crystal, symmetry, system, functional, formation energy [eV per atom], experiment
As1 K1, Cmcm, -, HSE06+D3, -0.50, As1 K1 (P212121): formation enthalpy = -102.9 kJ/mol (298 K)
ZrGe2, I41/amd, -, r²SCAN, -0.62, -
cobalt(IV) oxide (CoO₂), P3̄1m, -, r2SCAN+U+rVV10, -0.55, -
B5 Co2 Fe3 O15, C2/c, -, r2SCAN+U, -2.06, -
GdHf16(PN4)(CN2)9N14, P3, -, r²SCAN, -1.24, -
B1 Fe4 Pt5, P1, -, r²SCAN, -0.18, -
Cu2 O3 Ti1, Pccm, -, r2SCAN+U, -1.88, -
Mg16TcSb7N24, Pm, no spin, r2SCANh, -0.53, -
Bi2 O8 Sn1 Te1, P1̄, -, HSE, -1.25, -
rock-salt SrS, Fm-3m, -, r2SCAN+rVV10, -2.49, formation enthalpy = -452.6 kJ/mol (298 K)
Ge2 Li1 N3, Cmc2₁, -, r²SCAN, -0.45, -
Fe5 Ge2 Ti3, R3̄m, -, r²SCAN, -0.28, -
Ta2WPd, P4/nmm, -, r²SCAN, -0.24, -
Cr1 Mg2 N4 V1, P2/m, -, r²SCAN, -1.06, -
Ru1 Zn1, R3̄m, -, r²SCAN, 0.03, -
Cu2 O4 Ta1, P1̄, -, r2SCAN+U+rVV10, -1.86, -
Bi6 C20 In8 Pb5 Sn1 Te1 Ti8 Zr28, Cm, -, r²SCAN, -0.74, -
AcSi2, P42/mmc, -, r2SCAN+rVV10, -0.61, -
In16Ga15Si2P31, Pm, -, r2SCANh, -0.41, -
Re3 W1 Zr2, R3̄, -, r²SCAN, -0.35, -
Ba1 Bi1 Li1 Se1 Sr1, P4/nmm, -, r²SCAN, -1.55, -
LaCrO4, I41/a, -, r2SCAN+U, -2.77, -
Au2 Ba1 Te2, Fmmm, -, r2SCAN+rVV10, -0.77, -
Al2 Se2 Te2 Zn1, C2, -, r2SCAN+rVV10, -0.74, -
Mg3W2TeO12, P2/c, -, HSE, -2.18, -
Al1 As8 Cs8 Ga3 Li4, C2, -, HSE06+D3, -0.73, -
Al1 Ga2 Hf1, P3̄m1, -, r²SCAN, -0.38, -
As31 Ga32, P4̄3m, -, r2SCAN+rVV10, -0.39, -
NbPt2, Immm, -, r²SCAN, -0.77, -
Ti4Pd20AgAu11In4, P2, -, r²SCAN, -0.45, -
Na2Zr9C6O6, C2/m, -, r²SCAN, -1.99, -
Ir2Mo3O12, R-3c, -, r²SCAN, -1.67, -